First-principles data

LDA gives polar orthorhombic (Pca21) Hf0.5Zr0.5O2 with Al on 6.25% of the cation sites, Ge on 3.12% of the cation sites and compensating vacancies on 1.56% of the O sites (stress-free, one quasi-random Zr15Hf14Al2GeO63 cell, single domain, axis 1 the long one and 3 along the polarization as counted from fluorite) (remark: not checked against measurements; uncertain, as one strain is very soft) a piezoelectric strain coefficient d33 of -2.0 pm/V, a piezoelectric strain coefficient d31 of -1.8 pm/V, a piezoelectric strain coefficient d32 of -2.6 pm/V, a piezoelectric strain coefficient d15 of -2.9 pm/V and a piezoelectric strain coefficient d24 of 14.1 pm/V.

RPBE on rescaled rev-vdW-DF2 geometries gives P replacing one Ni atom at a depth of 0.7 Å in Ni-terminated δ-Ni2Si(100) (lattice constants ordered b < a < c) (remark: the same calculation in rev-vdW-DF2 missed its lab check on pure metals; the clean slab may be magnetic) a P_Ni defect formation energy with chemical potentials from gas-phase PH3 minus 3/2 H2 for P and the ferromagnetic elemental solid for Ni of 0.43 eV.

LAK on r²SCAN geometries predicts that a Zn atom (bonded to 4 O; 3.93 Å from the defect) at interstitial H (charge -1; as H on metal; nearest metals Zn at 1.8 Å, In at 1.8 Å, In at 2.6 Å, In at 3.2 Å and Ga at 3.3 Å) in amorphous InGaZnO4 (remark: such values missed their lab check; a learned potential made the glass; usually not the lowest form at this charge; includes a lasting rearrangement of the glass) has a ⁶⁷Zn NMR quadrupolar coupling parameter C_Q of -14.3 MHz.

r²SCAN+rVV10 gives a C atom (in C4H10Ga; bonded to 3 H and C; one of 2 alike) of reacted GaEt3 (split into C4H10FGa (with F from the slab, with no bond to the surface) and C2H5 (on Si)) on F-terminated Si(100)-(2×1) (one F per dimer atom) (coverage 0.85 × 10¹⁴ cm⁻²) (remark: other products may be lower) a bonded C–H distance of 1.09 Å, a length of the C–C bond of 1.53 Å and a perpendicular height above the outermost heavy atom of the adsorbate-free substrate of 2.3 Å.

r2SCAN predicts that wurtzite GaN containing 33.3 at.% gadolinium relative to total cations ((0001) film, +1% epitaxial strain, one Ga32Gd16N48 SQS supercell, single-domain state) (remark: not checked against measurements) has a C11 of 218 GPa, a C12 of 113 GPa, a C13 of 108 GPa, a C33 of 214 GPa and a C44 of 62 GPa.

harmonic transition-state theory on rev-vdW-DF2 gives the reaction cyclo[CH(SiH)CHCHCHCH]* → (Cp)* + SiH* on Ru/Si-terminated CsCl-type RuSi(110) (remark: this method missed its lab check on barriers; the saddle has no imaginary mode on a rigid slab) a log10(k_f/s⁻¹) at 200 °C of 5.5, a log10(k_f/s⁻¹) at 300 °C of 6.8, a log10(k_f/s⁻¹) at 400 °C of 7.7 and a log10 of the backward rate constant in site⁻¹ s⁻¹ at 300 °C and unit coverages of 10.7.

r²SCAN+rVV10 gives single Mo atom on unsupported 1H-phase WSe2 monolayer with one substitutional O at an upper-face Se site (landing site when arriving from above, periodic 81-atom sheet) a HOMO energy referenced to vacuum at the atom-bearing face of -4.21 eV and a bottom empty electronic level, measured from the vacuum level on the side where the atom sits of -3.77 eV.

HSE06 (partly with r²SCAN force constants) + T-matrix and Boltzmann transport predicts that N on the O site (N_O) in rock-salt MgO (charge -1, defect conc. 1E20 cm-3, w/o free-carrier scattering) (remark: the same calculation in r2SCAN missed its lab check on dopants that give free carriers) has a κ_lat at 300 K with the defects modeled as pure mass disorder of 54.8 W/m·K.